{"compound": "trigonal Ba2SrTi3O9", "space_group": "P-3m1", "method": "r2SCAN+rVV10", "remark": "doubtful", "hole conductivity effective mass (directional harmonic mean) [m_0]": 1.154}
{"compound": "SnS2", "space_group": "Fd-3m", "system": "+1.6% uniaxial strain along [111]", "method": "DFT (PBE)", "hole conductivity effective mass (directional harmonic mean) [m_0]": 0.822}
{"compound": "rhombohedral Al2O3 (aluminum oxide)", "space_group": "R-3", "method": "PBE+D3(BJ)", "hole conductivity effective mass (directional harmonic mean) [m_0]": 2.104}
{"compound": "orthorhombic ordered Hf0.75Ti0.25O2", "space_group": "Amm2", "method": "DFT-LDA", "remark": "doubtful", "hole conductivity effective mass (directional harmonic mean) [m_0]": 1.468}
{"compound": "monoclinic Sn3Ge5Se7Te", "space_group": "Pm", "system": "under +5.4% shear between [100] and [010]", "method": "rev-vdW-DF2", "hole conductivity effective mass (directional harmonic mean) [m_0]": 0.369, "E_strained − E_unstrained [meV per atom]": 8.898, "shear component of the stress tensor [GPa]": 2.045}
{"compound": "InGa2YN4", "space_group": "P-42m", "method": "DFT (PBEsol)", "hole conductivity effective mass (directional harmonic mean) [m_0]": 1.661, "G_VRH [GPa]": 50.68, "Young's modulus (Voigt–Reuss–Hill average) [GPa]": 136.4, "second-order elastic constant C11 [GPa]": 184.0, "second-order elastic constant C12 [GPa]": 125.9}
{"compound": "NaTl3Li4S4", "space_group": "P-43m", "method": "DFT (PBE)", "hole conductivity effective mass (directional harmonic mean) [m_0]": 0.764}
{"compound": "monoclinic B2NP", "space_group": "Cm", "method": "GFN1-xTB (tight binding)", "hole conductivity effective mass (directional harmonic mean) [m_0]": 0.475, "G_VRH [GPa]": 177.0, "Young's modulus (Voigt–Reuss–Hill average) [GPa]": 421.4, "Poisson's ratio (Voigt–Reuss–Hill average)": 0.190, "Vickers hardness predicted by an empirical model [GPa]": 26.73}